Compound	Space group	Case	Functional	Result
Rb5CuSb2	R-3m	-	PET-OMat-S+D3(BJ) (machine-learned potential)	volume 38.7 Å³/atom
Mg2LaAu4Zn	R-3m	(11-20) surface, 11.3 Å film	PET-OMAD-S (machine-learned potential)	surface energy 0.87 J/m2